Computed values

Compound	Space group	System	Method	Remark	Result	measured
monoclinic Sc2Cu2Zn3	C2/m, No. 12	-	DFT (PBEsol)	-	enthalpy of formation -0.31 eV per atom	-
Cu4SiGeS6	P1	-	DFT-LDA	doubtful: it includes the strain energy of another functional's geometry	enthalpy of formation -0.45 eV per atom	-
monoclinic Ag3Cu2InSn2	Pm, No. 6	-	DFT (PBEsol)	-	N(E) within ~0.4 eV of EF 0.314 states/eV per atom	-
TaNb2Si4Ge2	P1	-	HSE06 hybrid DFT	-	theoretical band gap Eg 0.00 eV	-
CsCl-type RuSi	Pm-3m	Pd substituting for Ru, 1 in 16	r2SCAN meta-GGA	-	cell length a 2.923 angstrom; ⟨dNN⟩ (dopant site, 8-fold coordination) 2.576 angstrom; relative variation of the volume per atom 0.977 %	-
rhombohedral tetraaluminium tricarbide	-	sodium at the aluminum position (NaAl) (1-fold site), with 2.78% sodium	DFT (PBEsol)	doubtful: the moment doesn't fit the electron count, so bands are partly filled on this k-mesh	total spin magnetic moment of the cell 1.155 μB; maximum site-projected spin moment 0.279 μB	-
SrLaO4	Cm	(010) surface, 4.1 Å film	DFT (PBEsol)	-	surface energy γ 0.74 J/m^2	-
rhombohedral NaBa3SbO6	R-3c, No. 167	neutral vacancy on the antimony sublattice (VSb), 44 atoms per supercell	TPSS	-	theoretical largest energy gap near the Fermi level 2.807 eV; theoretical energy gap between occupied and unoccupied states 0.379 eV	-
tetragonal La2Hf2O5Se2(101) slab	I4/mmm, No. 139	t_film = 12.0 Å	DFT (PBEsol)	-	VBM depth below vacuum 4.07 eV	-
trigonal La9Co2NiBi3	P-3m1, No. 164	-	N12	-	N(E) within ~0.4 eV of EF 1.129 states/eV per atom	-
tetragonal BeAg2I4(101) slab	I-42m, No. 121	t_film = 5.6 Å	DFT-LDA	-	VBM depth below vacuum 6.10 eV	-
tetragonal ordered Ga0.75Al0.25N	I-42m, No. 121	neutral antisite aluminum on the gallium sublattice (AlGa) (site 1 of 2), 32 atoms per supercell	DFT-LDA	-	theoretical largest energy gap near the Fermi level 2.602 eV; theoretical energy gap between occupied and unoccupied states 2.602 eV	Ga0.75Al0.25N (alloy): optical gap = 4.2 eV (film, nanostructure, 10 K, approximate absorption edge, waveguide layer in GaN quantum dot heterostructure, photoluminescence excitation)
trigonal TaSn2S4Se2	P-3m1, No. 164	gallium at the tin position (GaSn), 1-in-8 replacement	r2SCAN+D3(BJ)	-	N(E) within ~0.4 eV of EF 0.313 states/eV per atom	-
monoclinic ordered Cd0.25Zn0.75S0.5Se0.5(010) slab	Cm, No. 8	t_film = 9.9 Å	HSE06 hybrid DFT	-	electron affinity 3.61 eV	-
rhombohedral Pb3Sn2S2Se3	R3m, No. 160	bismuth at the sulfur position (BiS) (next to 6 Pb), 1-in-8 replacement	optB86b-vdW	-	theoretical energy gap between occupied and unoccupied states 0.000 eV	-
RbAuSe	Cmcm	(100) surface, 6.8 Å film	PET-MAD-S 1.6 (machine-learned potential)	-	surface energy γ 0.21 J/m^2	-